* Au4Zn (C2/m): r²SCAN modulus of rigidity (G) 16 GPa, Young's modulus E 47 GPa
* Y2Ru3Si3 (P4/nmm): r²SCAN density ρ 6.71 g/cm³, decomposition energy (negative if stable) 2 meV/atom, cohesive energy Ec 6.08 eV per atom, total density of states (TDOS) at EF 0.46 per eV per atom
* tetragonal Cs2Rb6K6Si4Te3F24 (I4mm, tetragonal): r²SCAN formation energy from the elements -2.98 eV per atom
* orthorhombic tungsten rhenium silicide (W2ReSi6) (Fmmm, orthorhombic): r²SCAN density ρ 10.04 g/cm³, decomposition energy (negative if stable) 58 meV/atom, cohesive energy Ec 6.00 eV per atom, total density of states (TDOS) at EF 0.24 per eV per atom
* TaNiPt (Ama2): r²SCAN magnetic moment 0.00 μ_B/atom
* zinc-blende AlP (F-43m): HSE calculated bandgap 2.29 eV [experiment: band gap 2.43 eV (zinc blende, 298 K)]
* (110)-oriented monoclinic MnIn23As8Se23Br surface (Cm, monoclinic): r2SCAN+rVV10 (remark: may be polar) γ_surf 0.62 J/m²
* rhombohedral CdTeI6 (R3, rhombohedral): r2SCAN+rVV10 bulk elastic modulus 14 GPa